monoclinic Cr2Sr2O7 [C2/m] was studied in r2SCAN+U, where its average partial charge on strontium by Bader partitioning equals 1.68 e, its average partial charge on chromium by Bader partitioning equals 2.12 e and its average partial charge on oxygen by Bader partitioning equals -1.08 e.
Within r2SCAN+rVV10, Zn(IO3)(OH) [Cc] is found to have a hole effective mass m_h* at 5° to the [101] axis of 1.1 m_e, a m_h* along b of 2.5 m_e and a hole effective mass m_h* at 2° to the [10−1] axis of 7.2 m_e.
monoclinic BaLi2GeTeS3 [Cm] was studied in r2SCAN+rVV10, where its calculated SOC-corrected minimum direct gap equals 1.77 eV.
Y3TiPt12 [P4/mmm] was studied in DFT (r2SCAN), where its product of resistivity and electron mean free path along the least favourable axis equals 26.1 ×10⁻¹⁶ Ω m².
Within DFT (r2SCAN), cubic Rh5PtTe8 [F-43m] is found to have a real permittivity ε′ at 633 nm of 3.5 and an optical dielectric constant (imaginary part, 633 nm) of 21.
Within DFT (r2SCAN), hexagonal FeTi6Ge2 [P-62m] is found to have a highest spin moment in any atom-centred sphere of 0.51 μB.
Within r2SCAN+rVV10, rhombohedral Sn2AuSb [R3m] is found to have an Im ε_inter at ħω = 0.5 eV of 77, an Im ε_inter at ħω = 0.75 eV of 94, an Im ε_inter at ħω = 1 eV of 57, an Im ε_inter at ħω = 1.25 eV of 42, an Im ε_inter at ħω = 1.5 eV of 36 and an Im ε_inter at ħω = 2 eV of 23.
Within DFT (r2SCAN), hexagonal Cr6YP4 [P-6m2] is found to have an average volume per atom of 14.4 Å³ per atom.
hexagonal AlMn2C [P6_3/mmc] was studied in DFT (r2SCAN), where its electric field gradient V_zz at Mn equals -0.73 ×10²¹ V/m², its asymmetry parameter η of the Mn EFG tensor equals 0.00, its modulus of the manganese nuclear quadrupole coupling e²Qq/h equals 5.86 MHz, its highest nuclear quadrupole resonance frequency of manganese equals 1.76 MHz, its electric field gradient V_zz at Al equals -2.59 ×10²¹ V/m² and its asymmetry parameter η of the Al EFG tensor equals 0.00.
Within DFT (r2SCAN), monoclinic PdSbAs2 [C2/m] is found to have an Im ε_inter at ħω = 0.5 eV of 38, an Im ε_inter at ħω = 0.75 eV of 31, an Im ε_inter at ħω = 1 eV of 33, an Im ε_inter at ħω = 1.25 eV of 36, an Im ε_inter at ħω = 1.5 eV of 33 and an Im ε_inter at ħω = 2 eV of 20.
orthorhombic Pt2Rh3V3 [Pmmm] was studied in DFT (r2SCAN), where its plasma frequency equals 3.43 eV, its √⟨v_F²⟩ equals 2.83 ×10⁵ m/s, its resistivity–mean free path product (ρλ) equals 13.3 ×10⁻¹⁶ Ω m², its minimum unscreened plasma frequency equals 2.72 eV, its max. plasma freq. equals 3.79 eV and its figure of merit ρλ along the optimal transport axis equals 11.5 ×10⁻¹⁶ Ω m².
triclinic NiCr2V3P6O24 [P1] was studied in r2SCAN+U, where its E_form equals -2.38 eV atom⁻¹.
tetragonal Al4RhSrSi2 [P4/mmm] was studied in DFT (r2SCAN), where its modulus of elasticity in shear equals 59.4 GPa, its modulus of elasticity equals 148 GPa, its lateral contraction ratio ν equals 0.24, its D_calc equals 4.01 g cm⁻³, its B equals 95.4 GPa and its universal anisotropy index (5G_V/G_R + K_V/K_R − 6) equals 0.05.
Ag2BeSiO4 [Pca21] was studied in DFT (r2SCAN), where its average partial charge on silver by Bader partitioning equals 0.64 e, its average partial charge on beryllium by Bader partitioning equals 1.77 e, its average partial charge on silicon by Bader partitioning equals 3.31 e and its average partial charge on oxygen by Bader partitioning equals -1.59 e.
monoclinic MnSbSe4 [C2/m] was studied in r2SCAN+rVV10, where its number of 3d electrons per manganese atom in filled states equals 5.4, its centre of gravity of the occupied Mn 3d states with respect to the Fermi energy equals -3.61 eV, its number of 5s electrons per antimony atom in filled states equals 1.7, its centre of gravity of the occupied Sb 5s states with respect to the Fermi energy equals -9.53 eV, its number of 5p electrons per antimony atom in filled states equals 2.5 and its number of 4p electrons per selenium atom in filled states equals 4.4.
tetragonal W5Ta4Ti [P4/mmm] was studied in DFT (r2SCAN), where its unscreened free-carrier plasma energy ħω_p equals 7.16 eV, its minimum Drude plasma frequency over polarization directions equals 6.49 eV, its lowest plasmon energy equals 23.85 eV, its Q_LSP (−ε′/ε″) at 633 nm equals 0.16, its solar-weighted absorptance of an optically thick sample equals 35 % and its visible transmittance T_vis at a film thickness of 10 nm equals 29 %.
Within r2SCAN+rVV10 shifted to the HSE06 gap, monoclinic InTlBaAs2 [C2/m] is found to have a calculated E_onset − E_g of 0.67 eV, an optical absorption edge at 10 μm⁻¹ (direct transitions only) of 1.51 eV, a direct contribution to the absorption coefficient at 589 nm of 26 per μm and a photovoltaic efficiency limit of a 0.5 μm film from direct optical transitions of 4.2 %.
monoclinic AgBaAsS3 [C2/m] was studied in r2SCAN+rVV10, where its number of 4p electrons per arsenic atom in filled states equals 2.9, its number of 3p electrons per sulfur atom in filled states equals 4.9 and its VBM-referenced center of mass of the occupied S 3p partial DOS equals -2.67 eV.
monoclinic NbLiSiO5 [C2/c] was studied in DFT (r2SCAN), where its DOS effective mass m_d* of the conduction band equals 3.2 m_e, its N_c at room temperature equals 1.4e+20 per cm³, its splitting between the lowest and second-lowest conduction bands equals 0.22 eV, its hole effective mass m_p* equals 3.2 m_e, its valence-band density-of-states effective mass equals 7.9 m_e and its effective density of states for holes at room temperature equals 5.6e+20 per cm³.
Within DFT (r2SCAN), hexagonal In3Pt2NiSc3 [P-62m] is found to have a CIE L* of 79, a CIELAB a* (+ red, − green) of 1, a CIELAB b* of 6 and a CIELAB chroma C* of 6.
Within r2SCAN+rVV10 shifted to the HSE06 gap, tetragonal GaHg2AgTe4 [I-42m] is found to have a n_∞ of 3.33, an ε_inf of 11.1, an optical constant n at 589 nm of 3.96, a long-wavelength birefringence of 0.021, a birefringence value (Δn) at λ = 589 nm of 0.033 and an optical absorption edge at 1 μm⁻¹ (direct transitions only) of 0.67 eV.
AcFeIO6 [P312] was studied in DFT (r2SCAN), where its valence-band separation E_v1 − E_v2 within the VBM spin channel equals 1.18 eV.
Within r2SCAN+rVV10, triclinic PbAgSr2Cl8 [P-1] is found to have a valence-band separation E_v1 − E_v2 within the VBM spin channel of 0.36 eV.
Within DFT (r2SCAN), hexagonal SnAuHo [P6_3mc] is found to have a R(450 nm) of 56 %, a R(550 nm) of 56 %, a R(633 nm) of 55 % and a R(650 nm) of 54 %.